Simulation summary

With HSE06 hybrid DFT, we obtain for Rh_Zn in wurtzite zinc monoxide (space group P6₃mc) (charge +2, spin 1/2, about Cs symmetry, nucleus: Zn with 4 O at 1.94 to 2.00 Å, 3.4 Å from the atom with the most spin, mean of 2 alike) a quadrupole coupling eQVzz/h of ⁶⁷Zn of 17.9 MHz, a field-gradient asymmetry η of 0.14, a net spin on the atom (in its Voronoi cell) of 0.010 electrons, a net s spin on the atom (in its PAW sphere) of 0.001 electrons, a net p spin on the atom (in its PAW sphere) of 0.004 electrons and a net d spin on the atom (in its PAW sphere) of 0.005 electrons.